Task: estimate the HSE06 result for the (100) surface of tetragonal Fe2Co2Ni (I4mm) (6.1 Å thin film).
Answer: calculated band gap 0.00 eV